DFT results

| Compound | System | Functional | Remark | Result |
|---|---|---|---|---|
| neutral Mg atom interacting with a neutral Nb atom in vacuum | lowest electronic state found, relative to the separate atoms | scalar-relativistic MP2 | not checked against measurements | interaction energy (1.5 Å apart) 14.04 eV; interaction energy (1.6 Å apart) 9.933 eV; interaction energy (1.8 Å apart) 4.776 eV; interaction energy (2 Å apart) 2.105 eV; interaction energy (2.2 Å apart) 0.756 eV; interaction energy (2.4 Å apart) 0.092 eV |
| H at an interstitial site in low-density amorphous InGaZnO₄, ρ = 4.75 g cm⁻³ | 168-atom sample no. 3 | HSE06 (relaxed in HSE06) | a learned potential made the glass; the activation energy is too high, to judge by measurements | long-range migration barrier from the deepest site (charge +1) 1.70 eV |
| gas-phase dissociation AlMe2(vinyl)⁻ → AlMe2 + C2H3⁻ | - | ωB97M-V//ωB97X-D3(BJ) | not checked against measurements; the ion is at best metastable | dissociation energy at 0 K 3.22 eV |
| a-Ta₂O₅ (4.7 OH/nm²) | MoCl5 adsorbed on a full inhibitor layer of butanethiol (bound by BuSH + OH* → C4H9S* + H2O; 3.1 per nm²), 1.27 nm² cell | r²SCAN+rVV10 | not checked against measurements; one patch of a glass that a learned potential made; other bonds change too; the slab has a lower form | molecular adsorption energy (negative if bound) -1.40 eV |
| O-deficient orthorhombic Pca2_1 Hf₀.₅Zr₀.₅O₂ with uncompensated vacancies on 6.25% of the O sites | stress-free, one quasi-random Hf16Zr16O60 cell | PBEsol | not checked against measurements | lattice constant a 5.237 Å; lattice constant b 5.037 Å; lattice constant c 5.011 Å |
| gas-phase ion-pair formation e⁻ + SnCl3(NEtMe) → SnCl3⁻ + NEtMe⁺ (rearranged) + e⁻ | - | ωB97M-V//ωB97X-D3(BJ) | not checked against measurements | thermochemical threshold energy at 0 K 3.60 eV |
| bare Mo(110) | trimethylindium adsorbed, 1.12 nm² cell | transition-state theory on rev-vdW-DF2//r²SCAN+rVV10 | this method missed its lab check on desorption | Arrhenius activation energy of molecular desorption (250 °C) 0.51 eV; log10 of the rate constant of molecular desorption in s⁻¹ (150 °C) 11.3; log10 of the rate constant of molecular desorption in s⁻¹ (250 °C) 12.5 |
| clean β-Si₃N₄(0001) | etch step CF4(g) → CF2 (on 1 N) + 2 F (each on 1 Si) (CF4 breaking its C-F bond), 1.50 nm² cell | RPBE//r²SCAN+rVV10 | not checked against measurements; the surface is metastable, as it has a lower form | adsorption energy before reaction (negative if bound) 0.32 eV; reaction energy (from the separated reactants to the product) -3.72 eV |